Computed values

H at an interstitial site in amorphous In-Ga-Zn oxide (In:Ga:Zn = 10:1:1 at. ratio) (Fermi level at the conduction band minimum, against ½H2) was studied in HSE06 (relaxed in HSE06) (remark: a learned potential made the glass; the activation energy is too high, to judge by measurements), where its standard deviation over samples of the lowest formation energy plus long-range migration barrier, charge +1 equals 0.08 eV.
Within r²SCAN, H at an interstitial site in amorphous In-Si-Zn oxide (In:Si:Zn = 3:1:2 at. ratio) (Fermi level at the conduction band minimum, against ½H2) (remark: a learned potential made the glass; the activation energy is too high, to judge by measurements on In-Ga-Zn oxides) is found to have a standard deviation over samples of the lowest formation energy plus long-range migration barrier, charge +1 of 0.07 eV.